First-principles data

PBE, from the Fermi surface gives Y3GaGe2 (space group Cmcm) a ⟨ω<sub>p</sub>⟩ of 2.95 eV.
r2SCAN, from the Fermi surface predicts that Heusler LiRhGa<sub>2</sub> has a ⟨ω<sub>p</sub>⟩ of 7.58 eV.
PBEsol, from the Fermi surface predicts that CsPd<sub>5</sub>BiS<sub>2</sub> (space group P4/mmm, No. 123) has a ⟨ω<sub>p</sub>⟩ of 3.65 eV.
r2SCAN+rVV10, from the Fermi surface predicts that CaC2-type LuC<sub>2</sub> has a ⟨ω<sub>p</sub>⟩ of 7.40 eV.